First-principles data

Within HSE06, the neutral zirconium vacancy (3-fold site) in Zr4CuC2N (R-3m, No. 166) (32-atom cell) is found to have a density of states within about 0.4 eV of the Fermi level of 0.379 states/eV per atom.